First-principles data

Crystal & Space group & Case & Method & Remark & Result \\
\hline
In$_{8}$P$_{3}$AsSb$_{4}$ & #6 & neutral As on the Sb site (site 1 of 4), supercell size: 32 atoms, reference: pure elements & r²SCAN & - & formation energy -0.37 eV \\
Nb8Rh & I4/mmm & (110) surface, 13.7 Å film & HSE06 & - & density of states within about 0.2 eV of the Fermi level 0.697 states/eV per atom \\
InGa$_{5}$Te$_{3}$Se$_{3}$ & - & neutral Se vacancy defect (site 1 of 3) in a sheet, 36-atom host supercell & HSE06 & doubtful & electron affinity 3.41 eV \\
Bi6MoO12 & R-3 & P substituting for O (next to 2 Bi), 1 in 24 & r²SCAN+rVV10 & doubtful: it includes the strain energy of another functional's geometry & substitution energy 5.51 eV \\
Mo$_{2}$CoAl$_{9}$ & #1 & neutral Al vacancy defect (site 2 of 5), supercell size: 36 atoms, reference: pure elements & SCAN+rVV10 & doubtful: it includes the strain energy of another functional's geometry & formation energy 2.06 eV \\
Mg$_{2}$MnPd$_{3}$ & #164 & - & PBEsol & not the ground state & density of states within about 0.4 eV of the Fermi level 0.448 states/eV per atom; spin polarisation near the Fermi level -24.90 %; elastic constant C11 187.9 GPa; elastic constant C12 98.76 GPa; elastic constant C13 69.47 GPa; elastic constant C33 216.9 GPa \\
Zr$_{3}$Co$_{4}$Ge$_{2}$Si$_{2}$ & #71 & neutral Zr vacancy defect (12-fold site), supercell size: 33 atoms, reference: pure elements & MS-B86bl & doubtful: it includes the strain energy of another functional's geometry & formation energy 4.68 eV \\
TaPd & P4/nmm & Be substituting for Pd, 1 in 16 & HSE06 & - & density of states within about 0.4 eV of the Fermi level 0.409 states/eV per atom \\
Pd$_{3}$Ni$_{7}$ & #187 & substitutional Zn on the Ni site (site 4 of 4), doped with 3.57% zinc & r²SCAN & - & density of states within about 0.4 eV of the Fermi level 1.226 states/eV per atom; spin polarisation near the Fermi level -63.52 %; net spin moment of the cell 22.73 μB; largest spin moment on one atom 0.891 μB \\
Cs$_{3}$IrH$_{6}$(110) slab & #225 & slab thickness = 12.7 Å & r²SCAN & - & electron affinity 1.01 eV \\
Mg$_{3}$SnSe$_{4}$ & #121 & - & MS0 & - & hole mass (harmonic mean over directions) 0.748 m_e \\
Mg$_{8}$Pt$_{2}$Bi$_{3}$(110) slab & #65 & slab thickness = 15.3 Å & HSE06 & - & work function 3.42 eV \\
Ti$_{2}$V$_{3}$Fe & #166 & - & HSE06 & - & bulk modulus 196 GPa \\
Nb$_{4}$SiC$_{2}$ & #63 & substitutional Sb on the Si site, 1 out of 6 & r²SCAN+SOC & - & substitution energy 2.08 eV \\
CaRuRhC$_{2}$(100) slab & #119 & slab thickness = 14.8 Å & r²SCAN+SOC & - & density of states within about 0.2 eV of the Fermi level 0.343 states/eV per atom \\
CeAl$_{2}$Ge$_{2}$(10$\bar{1}$1) slab & #164 & slab thickness = 9.7 Å & PBEsol & - & surface energy 0.81 J/m2 \\